Computed values

[DFT-r2SCAN] triclinic Nb10Ta5Ba2O32 (P-1): calculated band-gap energy = 0.0 eV
[DFT-HSE06] trigonal CdBiI2 (P-3m1): calculated band-gap energy = 0.5 eV
[DFT-r2SCAN] cubic Ga6Mg16BaK8F48 (Fm-3m): calculated band-gap energy = 5.0 eV
[DFT-PBEsol] trigonal Ti7Mg14O12N9 (P-3m1): calculated band-gap energy = 0.0 eV
[r2SCAN+rVV10] cubic PtSiS (P213): calculated band-gap energy = 1.6 eV
[DFT-HSE06] rock-salt PbTe (Fm-3m): calculated band-gap energy = 1.2 eV [observed: band gap = 0.32 eV (rock salt, 300 K)]
[DFT-HSE06] monoclinic TiMgDy2O6 (P21/c) (remark: 4f levels left out): calculated band-gap energy = 5.0 eV
[r2SCAN+rVV10] triclinic (C2H6)(CH4)(HCl)2(PCl2F) (P-1): calculated band-gap energy = 5.0 eV